Calculated properties

Q: What does r²SCAN+U shifted to the HSE06 gap give for manganese iron niobium oxide (Mn2FeNbO6) [R3]?
A: The n⊥c (λ = 589 nm) is 2.52 and the refractive index for 589 nm light polarised parallel to the c-axis is 2.32.

Task: estimate the r²SCAN+U shifted to the HSE06 gap result for Ti2VO4 [Fdd2].
Answer: refractive index n along [100] at λ = 589 nm 2.95, index of refraction for b-polarized light (589 nm) 2.73 and refractive index for 589 nm light polarised parallel to the c-axis 2.87

Task: estimate the r²SCAN+rVV10 shifted to the HSE06 gap result for C16H10O10Zn2 [P-1].
Answer: refractive index at 589 nm in a direction 44° from the a axis 1.60, refractive index for 589 nm light polarised at an angle of 33° to the b-axis 1.96 and refractive index at 589 nm in a direction 46° from the a axis 2.22

Task: estimate the r²SCAN+rVV10 shifted to the HSE06 gap result for C20H6F12O12S4 [P-1].
Answer: refractive index at 589 nm in a direction 45° from the a axis 1.56, n (λ = 589 nm, E at 39° to c) 1.89 and refractive index for 589 nm light polarised at an angle of 43° to the b-axis 2.21